We ran DFT-r2SCAN on Ba3Ir2NbO9 (P63/mmc) and found that its unsigned on-site spin magnetic moment (Ir, w/ SOC) is 0.15 μ_B.
We ran DFT-r2SCAN on TaPt6Zn (P4/mmm) and found that its zz component of the Ta electric-field-gradient tensor in its principal axis system is -1.28 ×10²¹ V/m², its size of the Ta NMR quadrupolar coupling CQ is 98.5 MHz and its highest ν_NQR(Ta) is 21.1 MHz.
We ran r2SCAN with HSE06 band edges on Mn substituting for Hf (MnHf) in Hf3SiO8 (I-42m) (Wyckoff position 4d (0, 0.5, 0.25), growth conditions most favorable for the defect) and found that its midgap formation energy is 0.19 eV.
When Ti2FeGa (P4/mmm) is calculated with r2SCAN+SOC, the orbital moment of Ti for c-axis magnetisation is -0.014 μ_B, the orbital moment of Fe for c-axis magnetisation is 0.029 μ_B and the m_orb(Fe) for M ∥ a is 0.032 μ_B.
We ran r2SCAN+rVV10 on Cd2ZnTe3 (Cc) and found that its Cd RMS displacement per axis at 0 K is 0.048 angstrom, its Zn RMS displacement per axis at 0 K is 0.051 angstrom and its Te RMS displacement per axis at 0 K is 0.042 angstrom.
We ran r2SCAN+rVV10 on wurtzite HgSe and found that its zz component of the Hg electric-field-gradient tensor in its principal axis system is 0.60 ×10²¹ V/m², its asymmetry parameter of the electric field gradient at Hg is 0.00, its size of the Hg NMR quadrupolar coupling CQ is 5.59 MHz and its highest ν_NQR(Hg) is 2.79 MHz.
When Sb on the Ga site (SbGa) in CuAu-ordered Ga2SbAs is calculated with DFT-HSE06 (remark: further charges may be stable), the (2+/+) CTL above the VBM is 0.33 eV, the (2+/+) CTL below the CBM is 0.33 eV, the (+/0) CTL above the VBM is 0.58 eV and the (+/0) CTL below the CBM is 0.08 eV.
We ran HSE06+SOC on holes in C3H5LiO2 (P21/c) (remark: The holes are so heavy that they may hop rather than move in bands, which the calculation assumes) and found that its Seebeck coefficient S at T = 900 K and doping concentration 1e+18 cm⁻³ is 921 μV/K, its Seebeck coefficient S at T = 900 K and doping concentration 1e+19 cm⁻³ is 723 μV/K, its Seebeck coefficient S at T = 900 K and doping concentration 1e+20 cm⁻³ is 524 μV/K and its Seebeck coefficient S at T = 900 K and doping concentration 1e+21 cm⁻³ is 325 μV/K.
When hole carriers in half-Heusler TiPtSn (F-43m) is calculated with HSE06+SOC, the peak thermoelectric power factor per relaxation time at 300 K is 13 ×10¹⁰ W/(m K² s), the peak thermoelectric power factor per relaxation time at 600 K is 36 ×10¹⁰ W/(m K² s) and the peak thermoelectric power factor per relaxation time at 900 K is 63 ×10¹⁰ W/(m K² s).
When an orthorhombic disilicon dinitride oxide (100)/orthorhombic lanthanum ferrite (110) stack is calculated with r2SCAN+rVV10, the work of separation W_sep is 3.04 J m⁻².
When As substituting for Ge (AsGe) in Sr2GeO4 (Pna21) (Wyckoff 4a (0.02, 0.27, 0.65), at the chemical potential limit that most favors the defect) is calculated with r2SCAN with HSE06 band edges, the formation energy E_f of the defect with charge 0 for a Fermi level at the top of the valence band is 1.42 eV.
We ran DFT-r2SCAN on SnSb3(PO4)4 (Pm) and found that its dNN(P–O) is 1.53 angstrom, its dNN(Sb–O) is 1.99 angstrom and its dNN(Sn–O) is 2.02 angstrom.